TbCuAsO [P4/nmm] was studied in DFT-HSE06, where its density equals 7.88 g/cm³ and its energy relative to the most stable decomposition products equals 59 meV per atom. HfVO4 [P2/c] was studied in HSEsol, where its maximum magnetic moment on an individual atom equals 0.75 μ_B, its magnetization equals 0.00 T and its min(E_non-FM) − EFM equals -1 meV per magnetic atom. Within an optimally tuned hybrid with spin-orbit coupling, Zn3Mo2O9 [P2_1/m] is found to have a computed band-gap energy of 5.39 eV. a Sc12ZrAl3(001) slab [P4/mmm] was studied in RPBE (remark: on the Sc side of (001), with the saddle 2.72 eV below the gas), where its dissociative adsorption barrier of gas-phase N2 (RPBE) equals 0.00 eV.